DFT results

crystal, system, theory, "d_min(Si–Rh), adsorbate Si to surface Rh [angstrom]", shortest Si(adsorbate)–Si(surface) bond length [angstrom], "d_min(H–Si), adsorbate H to surface Si [angstrom]", longest Si–H bond in the adsorbed species [angstrom]
SiH3 adsorbed on Si-terminated MnP-type RhSi(011) (axes b < a < c) precovered with 4.4 PF3 per nm², 1.58 nm² cell, rev-vdW-DF2, 2.32, 2.64, 1.69, 1.68